Computed values

r2SCAN+rVV10//rev-vdW-DF2 gives CH3* on Mo(110) with C5H5 preadsorbed at 2.3 nm⁻² (periodic surface cell of 1.75 square nanometres) (remark: the same calculation in rev-vdW-DF2 missed its lab check on clean surfaces) an adsorption energy (negative if bound) of -2.59 eV.
rev-vdW-DF2//r2SCAN+rVV10 gives hexafluorobutadiene adsorbed on AlN(0001), with NH2 on three in four of the top Al atoms and NH3 on the rest (coverage 1.00 per nm², intact) (remark: not checked against measurements; the slab has an unscreened polarization field; at best metastable, as a reacted form is lower in r2SCAN+rVV10) an adsorption energy (negative if bound) of -0.37 eV.
RPA+rSE@PBEsol//r2SCAN+rVV10 predicts that AlCl3 adsorbed on α-quartz SiO2(10-10) with 7.6 vicinal silanols per nm² (coverage 0.76 × 10¹⁴ cm⁻², molecular state) (remark: not checked against measurements; counts from the monomer, though the vapour can be largely dimers) has an adsorption energy (negative if bound) of -1.63 eV.
RPBE//rev-vdW-DF2 predicts that H2 on C-precovered Ir(111) (3.9 C/nm²) (periodic surface cell of 1.03 square nanometres) (remark: the same calculation in rev-vdW-DF2 missed its lab check on clean surfaces; an adsorbed state may be short-lived; only a state on top of the layer, and a chemisorbed one may have been missed) has an adsorption energy (negative if bound) of 0.01 eV.
rev-vdW-DF2//r2SCAN+rVV10 predicts that RuO4 on OH/H-terminated Si(100)-(2×1), one of each per dimer, with the OH groups all on one side of the dimer row (coverage 0.85 × 10¹⁴ cm⁻², molecular state) (remark: not checked against measurements; the gap nearly closes, so it's sensitive to the cell and method; at best metastable, as a reacted form is lower in r2SCAN+rVV10; a bond of the surface opens) has an adsorption energy (negative if bound) of -2.45 eV.
RPBE-D3//r2SCAN+rVV10 predicts that acetic acid adsorbed on bare hexagonal La2O3(0001) (coverage 0.83 per nm², intact) (remark: at best metastable, as a reacted form is lower in r2SCAN+rVV10) has an adsorption energy (negative if bound) of -0.40 eV.
optB88-vdW//rev-vdW-DF2 predicts that SiF3N(CH3)2 on Si-terminated NiSi2(111) (remark: the same calculation in rev-vdW-DF2 missed its lab check) has an adsorption energy (negative if bound) of -0.61 eV and a formation energy (against CH4(g), NH3(g), SiH4(g), HF(g) and H2(g)) of -3.39 eV.
rev-vdW-DF2 predicts that CH2NH_ad on N-term. ε-TaN(10-11) (remark: this method missed its lab check) has an adsorption energy (negative if bound) of -3.33 eV and a formation energy (against CH4(g), NH3(g) and H2(g)) of -0.93 eV.